## orthorhombic Se3TeZn4 [Pmm2], neutral H interstitial, 32-atom simulation cell, with respect to the elemental phases
r²SCAN+D3(BJ) results
defect formation energy: 2.42 eV

## tetragonal AuHf [P4/nmm], neutral H interstitial, 32-atom simulation cell, with respect to the elemental phases
PBEsol results
defect formation energy: -0.87 eV